Computed values

Compound; Space group; Case; Functional; Remark; Result
CrFe4B2Si; I4/mcm; at 5 GPa; r2SCAN; -; "electronic DOS in a window of about ±0.4 eV centered on the Fermi energy 0.615 states/eV per atom; spin polarization ratio near the Fermi energy -8.62 %; largest on-site spin moment 1.955 μ_B"
MnIr; No. 123; (001) biaxial strain, ε = -2.4%; PBEsol; -; "electronic DOS in a window of about ±0.4 eV centered on the Fermi energy 0.994 states/eV per atom; largest on-site spin moment 1.812 μ_B; ΔE vs. the undeformed cell 21.82 meV/atom; mean biaxial stress (tension positive) -11.99 GPa"
Ru₂PS₂Br; No. 4; (001) biaxial strain, ε = +0.75%; PBEsol; doubtful: the average over energy may be far from the value at the Fermi level itself, and can even change the other way; electronic DOS in a window of about ±0.4 eV centered on the Fermi energy 0.215 states/eV per atom
C5Si7; Cm; -; PBEsol; -; electronic DOS in a window of about ±0.4 eV centered on the Fermi energy 0.169 states/eV per atom
Mo₂WNbS₈; No. 25; shear strain of +4.5% between the [100] and [001] directions; rev-vdW-DF2; -; "electronic DOS in a window of about ±0.4 eV centered on the Fermi energy 0.303 states/eV per atom; ΔE vs. the undeformed cell 8.914 meV/atom; shear component of the stress tensor 3.553 GPa"
Ge₂V₂Te₅; No. 156; -; rVV10; doubtful; "electronic DOS in a window of about ±0.4 eV centered on the Fermi energy 0.651 states/eV per atom; spin polarization ratio near the Fermi energy 81.88 %"
MoGeSi; Pnma; +2.4% biaxial strain in the (001) plane; AM05; -; electronic DOS in a window of about ±0.4 eV centered on the Fermi energy 0.121 states/eV per atom
NbMo₂TiO₈; No. 12; -; r2SCAN; not the ground state; "electronic DOS in a window of about ±0.4 eV centered on the Fermi energy 0.340 states/eV per atom; spin polarization ratio near the Fermi energy 44.77 %; largest on-site spin moment 1.519 μ_B"